LaNi2(111)/Ru(0001) / r2SCAN+rVV10 / work of separation 3.28 J/m² / shortest distance across 2.53 Å / contact potential -1.96 eV
V2GaC(10-10)/Cr(110) / r2SCAN+rVV10 / work of separation 3.07 J/m² / shortest distance across 2.11 Å / contact potential -0.402 eV
HfRu(111)/Cu(111) / r2SCAN+rVV10 / work of separation 3.66 J/m² / shortest distance across 2.38 Å / contact potential -0.752 eV
Pm-3m SrMnO3(111) on P6322 BaAl2O4(0001) / r2SCAN+rVV10 with HSE06 band edges / valence offset (film less substrate) 0.699 eV / conduction offset (film less substrate) -2.98 eV